Simulation summary

- WSi2 (I4/mmm), Ge diffusion via vacancies, substitutional on the Si site, paired with a Si vacancy, chemical potentials limited by the elemental phases or spontaneous vacancy formation, competing compounds neglected: optB86b-vdW on r2SCAN geometries (remark: the same calculation in r2SCAN missed its lab check; may not be converged with the cell's size; diffusion in real samples may be far faster) activation energy of diffusion with equilibrium vacancies (W-rich) 2.02 eV, activation energy of diffusion with equilibrium vacancies (Si-rich) 2.48 eV